Calculated properties

compound  symmetry  case  theory  near-Fermi-level density of states (DOS, window half-width ≈ 0.4 eV) [states/eV per atom]
Ir-Rh compound Ir3Rh5  Pmm2  neutral Ir vacancy (VIr) (site 1 of 2), 32-atom cell  BLYP  1.244
Ca2CoC  I-42d  Ba substituting for Ca, 1 in 12  HSE  0.493
titanium rhodium nickel antimonide (Ti2RhNiSb2)  R3m  -  HSE  0.480
Mg-Hf-Au compound Mg5HfAu6  C2/m  -  r²SCAN  0.347